DFT results

At the PET-OMat-S (machine-learned potential) level, niobium(V) oxide in C2/m (remark: doubtful: a label or description may not fit the structure that was computed) shows a bulk modulus B of 56 GPa.
At the HSE06 level, BaSrZnP2 in Cmc21 shows a lattice parameter a of 4.298 Å, a lattice parameter b of 16.71 Å, a c-axis length of 7.505 Å, a density of 4.341 g/cc, a mean nearest-neighbour distance of 2.748 Å and a min. internuclear distance of 2.504 Å.
At the r2SCAN+rVV10 level, a (100)-oriented surface of Rb2MnHgCl6 in Fm-3m (7.2 Å film) (remark: not the ground state; doubtful: the run may have ended in a false, metastable or unconverged electronic or spin state) shows a net magnetization of 0.30 Bohr magnetons per atom.
At the r²SCAN level, a (100)-oriented surface of HfNi2Si2 in I4/mmm (5.6 Å film) shows a surface energy σ of 2.42 J/m^2.